Calculated properties

| Crystal | Space group | Theory | Remark | Magnetic moment [μ_B/atom] |
|---|---|---|---|---|
| Ba8Ta7O24 | P3m1 | DFT (r2SCAN) | - | 0.00 |
| LaCo2AlO5 (lanthanum cobalt aluminum oxide) | P3c1, trigonal | r2SCAN+U | - | 0.00 |
| Ca2RuO5 (calcium ruthenium oxide) | P21/c, monoclinic | DFT (r2SCAN) | - | 0.25 |
| YC3N5 | P21/c, monoclinic | r2SCAN+rVV10 | - | 0.00 |
| Sc2MoN4 (scandium molybdenum nitride) | Imma, orthorhombic | DFT (r2SCAN) | - | 0.00 |
| CoC (cobalt carbide) | P3m1, trigonal | r2SCAN+rVV10 | the magnetic order is undecided | 0.90 |
| HfTaMoSe6 | P312 | r2SCAN+rVV10 | the magnetic order is undecided | 0.02 |
| AuAlWO6 (gold aluminum tungsten oxide) | P2/c, monoclinic | DFT (r2SCAN) | - | 0.00 |
| CaZn2O3 (calcium zinc oxide) | R3m, rhombohedral | DFT (r2SCAN) | - | 0.00 |
| ScS2 (scandium sulfide) | P2, monoclinic | r2SCAN+rVV10 | - | 0.00 |
| Ga3Br5 (gallium bromide) | P-1, triclinic | r2SCAN+rVV10 | - | 0.00 |
| Co2VSi (cobalt vanadium silicide) | P63/mmc, hexagonal | DFT (r2SCAN) | the magnetic order is undecided | 0.00 |
| ScNbO3 (scandium niobium oxide) | P-1, triclinic | DFT (r2SCAN) | - | 0.00 |
| YO2 (yttrium oxide) | I4/mmm, tetragonal | DFT (r2SCAN) | - | 0.00 |
| LuScCr4Si4 (lutetium scandium chromium silicide) | P4/mmm, tetragonal | DFT (r2SCAN) | - | 0.00 |
| Cu3IrO5 (copper iridium oxide) | P21/c, monoclinic | DFT (r2SCAN) | - | 0.00 |
| Ni2MnFeH2Te2O12 | P21, monoclinic | r2SCAN+U | - | 0.00 |
| Na4Sn2OsVO12 | P-1, triclinic | DFT (r2SCAN) | the magnetic order is undecided | 0.05 |
| V3Co2NiSi3 (vanadium cobalt nickel silicide) | Amm2, orthorhombic | DFT (r2SCAN) | - | 0.00 |
| NaNbN2 (sodium niobium nitride) | R-3m, rhombohedral | DFT (r2SCAN) | - | 0.00 |
| Co2F7 (cobalt fluoride) | C2/c, monoclinic | r2SCAN+U | the magnetic order is undecided | 0.00 |
| MnFeRu4Sn2 intermetallic | P4/mmm, tetragonal | DFT (r2SCAN) | - | 0.00 |
| Ga8Si | C2/m | DFT (r2SCAN) | - | 0.00 |
| Co6InN3 | Cmmm | DFT (r2SCAN) | the magnetic order is undecided | 1.09 |
| ScTi15N16S8 | P3m1, trigonal | DFT (r2SCAN) | - | 0.00 |
| MgSc2ON2 | P21/m, monoclinic | DFT (r2SCAN) | - | 0.00 |
| CsNa5Te3 (cesium sodium telluride) | P42/mnm, tetragonal | HSEsol | - | 0.00 |
| PtIn4 intermetallic | R-3m, rhombohedral | DFT (r2SCAN) | - | 0.00 |
| WSb2Se5 | P1, triclinic | r2SCAN+rVV10 | - | 0.00 |
| Rh2WO6 (rhodium tungsten oxide) | P-31m, trigonal | r2SCANh | - | 0.00 |
| KMn2S2 | I4/mmm | r2SCAN+rVV10 | - | 0.00 |
| Ba2Mn2O5 (barium manganese oxide) | C2, monoclinic | hybrid DFT (HSE06) | - | 0.00 |